DFT (r2SCAN) run on orthorhombic Ga3AlAs3N in Pmm2, #25, at the lattice parameters of Ga3AlP3N (remark: without LO-TO splitting) finished: top optical phonon = 563 cm⁻¹
DFT-PBEsol run on InGa5N4As2 in P1 (remark: without LO-TO splitting) finished: top optical phonon = 592 cm⁻¹